WCu2In in P4/mmm, on the lattice of WIr2In; DFT-LDA; density of states within about 0.2 eV of the Fermi energy: 0.409 states/eV per atom; mean Fermi speed: 5.449 10⁵ m/s
L12 TiPd3 in Pm-3m, +3% uniaxial strain along [111], other dimensions held; DFT (PBEsol); wavenumber of the lowest-lying optical phonon at the Brillouin zone centre (negative if imaginary): 116.8 1/cm
NdRhIn2 in Cmcm, orthorhombic; r2SCAN+SOC; net magnetization: 0.82 μB/atom
PbSbO2F in P21/m, monoclinic; rVV10; G_VRH: 17.10 GPa; E_VRH: 42.67 GPa; Hill-averaged Poisson ratio: 0.247
ScLa2 in C2/c, monoclinic; MS2; density of states within about 0.2 eV of the Fermi energy: 1.731 states/eV per atom
NiPtCuAl in Pmmm, orthorhombic; r2SCAN meta-GGA; heat of formation: -0.58 eV atom⁻¹
CsKRb2Te2 in P-3m1, trigonal; revPBE0+SOC; calculated band gap: 3.12 eV
MoCu2 in Cmcm, on the lattice of TiCu2; r2SCAN meta-GGA; average nearest-neighbor distance ⟨dNN⟩: 2.580 Å; average distance from the Mo site to its 12 nearest neighbors: 2.652 Å
ilmenite-type zinc metastannate, -3% biaxial strain in the (0001) plane; rigid-ion Morse (force field); cell volume per atom: 10.8 Å3/atom
SrCdZn in P4/nmm; DFT (PBEsol); heat of formation: -0.22 eV atom⁻¹
Cu2As in P4/nmm; optB86b-vdW; density of states within about 0.2 eV of the Fermi energy: 0.365 states/eV per atom
Ag8InSn3 in Imm2, orthorhombic; DFT (PBEsol); heat of formation: -0.03 eV atom⁻¹